Computed values

Q: What does LDA give for Pd5In (P-6m2)?
A: The density of states N(E) averaged over approximately EF ± 0.2 eV is 1.487 states/eV per atom.

Q: What does rev-vdW-DF2 give for the Mg-Pt compound MgPt₂ (P6̄2m)?
A: The density of states N(E) averaged over approximately EF ± 0.2 eV is 0.454 states/eV per atom.

Q: What does SCAN give for the Ta-In compound Ta₃In (P4/mmm) (ε_[001] = +2.4%, uniaxial)?
A: The density of states N(E) averaged over approximately EF ± 0.2 eV is 0.527 states/eV per atom and the average Fermi velocity is 3.860 10⁵ m/s.

Q: What does mBEEF give for NiAs-type cobalt(II) sulfide (P6₃/mmc)?
A: The density of states N(E) averaged over approximately EF ± 0.2 eV is 0.467 states/eV per atom and the average Fermi velocity is 4.328 10⁵ m/s.

Q: What does optB86b-vdW give for In2BiS (R-3m)?
A: The density of states N(E) averaged over approximately EF ± 0.2 eV is 0.553 states/eV per atom and the average Fermi velocity is 7.182 10⁵ m/s.

Task: estimate the MGGAC result for ruthenium aluminide (I4₁/amd).
Answer: density of states N(E) averaged over approximately EF ± 0.2 eV 0.801 states/eV per atom and average Fermi velocity 3.342 10⁵ m/s

Q: What does vdW-DF-C09 give for TiGeSi (Fdd2)?
A: The density of states N(E) averaged over approximately EF ± 0.2 eV is 0.364 states/eV per atom.

Q: What does AM05 give for cadmium molybdenum nitride (CdMoN₂) (P6₃/mmc)?
A: The density of states N(E) averaged over approximately EF ± 0.2 eV is 0.137 states/eV per atom.

Task: estimate the PBEsol result for W2MnCr3 (Amm2).
Answer: density of states N(E) averaged over approximately EF ± 0.2 eV 0.952 states/eV per atom, VRH shear modulus G 121.6 GPa, Young's modulus (Voigt–Reuss–Hill average) 320.4 GPa, Poisson's ratio (Voigt–Reuss–Hill average) 0.317, polycrystalline P-wave velocity 5.987 km s⁻¹ and transverse acoustic velocity vT in polycrystalline form 3.098 km s⁻¹

Task: estimate the BEEF-vdW result for Ta₂SiGe₃ (Cm).
Answer: density of states N(E) averaged over approximately EF ± 0.2 eV 0.282 states/eV per atom

Task: estimate the HSE06 result for Zr₂N₂Te (P6₃/mmc).
Answer: density of states N(E) averaged over approximately EF ± 0.2 eV 0.052 states/eV per atom

Task: estimate the SOGGA result for titanium molybdenum nitride (Ti₂Mo₂N₃) (C2/m).
Answer: density of states N(E) averaged over approximately EF ± 0.2 eV 0.507 states/eV per atom